Simulation summary

Ta adatom on bare InP(110), including reactive configurations with the surface
functional: HSE06+D3(BJ)//r2SCAN+rVV10
remark: the same calculation in r2SCAN+rVV10 missed its lab check; it reacts with the surface, and a lower structure may well be missing
adsorption energy relative to the isolated gas-phase atom (positive = exothermic): 5.82 eV